DFT results

## Sr4Bi2O (I4mm)
DFT-r2SCAN results
powder d: 8.32 pm/V
largest d with pump and harmonic polarised alike: 9.27 pm/V
Miller ratio: 0.023 pm/V

## BaSr3Bi2O (No. 107)
DFT-r2SCAN results
powder d: 15.7 pm/V
largest d with pump and harmonic polarised alike: 17.0 pm/V
Miller ratio: 0.041 pm/V

## Ba2ZnSe3 (No. 62), at 600 kelvin
r²SCAN+rVV10 results
lattice thermal conductivity (a): 0.67 W/(m K)
lattice thermal conductivity (b): 1.1 W/(m K)
lattice thermal conductivity (c): 0.70 W/(m K)

## calcium carbide-III (No. 12)
DFT-r2SCAN results
highest phonon frequency: 1933 cm-1
mean phonon frequency: 420 cm-1
Debye temperature of the mean phonon frequency: 806 K
widest phonon gap: 1505 cm-1
zero point energy: 78.1 meV/atom
isochoric specific heat at 298 K: 0.928 J/(g K)

## SrAg2RuF8 (No. 10)
DFT-r2SCAN results
vibrational free energy (50 K): 43 meV/atom
vibrational free energy (100 K): 39 meV/atom
vibrational free energy (200 K): 22 meV/atom
vibrational free energy (298 K): -5 meV/atom
vibrational free energy (600 K): -126 meV/atom
vibrational free energy (1000 K): -345 meV/atom

## InAlSe2 (I4/mcm), at 600 K
r²SCAN+rVV10 results
lattice thermal conductivity: 1.3 W/(m K)
isotopically pure lattice thermal conductivity: 1.3 W/(m K)
lattice thermal conductivity in 100 nm grains: 1.2 W/(m K)
lattice thermal diffusivity: 0.81 mm²/s
isochoric heat capacity: 1.62 MJ/(m³ K)
heat capacity weighted anharmonic linewidth percent of frequency: 7.7

## wurtzite lanthanum nitride
DFT-r2SCAN results
largest longitudinal e: 1.99 C/m²
largest longitudinal d: 82.8 pC/N
largest shear d: 87.0 pC/N
size of hydrostatic d: 24.1 pC/N
largest longitudinal g: 234 mV m/N
largest thickness coupling k2: 21.4 %

## kesterite Ag2ZnGeS4
DFT-r2SCAN results
rms displacement along one axis at 0 K (Ag): 0.055 Å
rms displacement along one axis at 0 K (Zn): 0.050 Å
rms displacement along one axis at 0 K (Ge): 0.042 Å
rms displacement along one axis at 0 K (S): 0.053 Å